Simulation summary

Calculations on Ga-site Ge with added H close to the a-Al2O3/a-InGa3Zn2O8 interface (d_int = 2.1 Å (in a-InGa3Zn2O8, from interface #1)) with TASK (remark: one site in one model; one charge is only metastable; the glass itself may hold the carrier; includes a wider rearrangement of the stack; the same calculation in HSE06 missed its lab check) yield a (+2/+1) charge transition level above the VBM of amorphous InGa3Zn2O8 of 2.86 eV.